Within r²SCAN, Pd₆SiSb₂(10-10) surface (No. 189) (6.0 Å film) is found to have a specific surface energy of 0.9 J/m2.

Within PBEsol, Sr₂PdAuIn₄(010) surface (No. 38) (6.8 Å film) is found to have a specific surface energy of 0.9 J/m2.

mu-phase Ta₇Ni₆(10-11) surface (12.5 Å film) was studied in EAM (force field), where its specific surface energy equals 2.2 J/m2.

MgPb₂S₃(100) surface (No. 71) (7.9 Å film) was studied in MACE-MPA-0 (machine-learned potential), where its specific surface energy equals 0.3 J/m2.

Within r²SCAN+SOC, Cs₂PbCl₂Br₂(100) surface (No. 139) (8.4 Å film) (remark: doubtful: it includes the strain energy of another functional's geometry) is found to have a specific surface energy of 0.1 J/m2.

SrNi₂Ge(11-20) surface (No. 166) (4.1 Å film) was studied in PET-OMat-S (machine-learned potential), where its specific surface energy equals 1.0 J/m2.

The (10-10) surface of NbV2 (P63/mmc) (13.1 Å film) was studied in PBEsol, where its specific surface energy equals 2.8 J/m2.

Within SevenNet-0 (machine-learned potential), CaAg₂SiSe₄(100) surface (No. 23) (7.0 Å film) (remark: doubtful: the cells may differ in a second way, such as a distortion that only some of them made, so their differences needn't come from the stated change) is found to have a specific surface energy of 0.1 J/m2.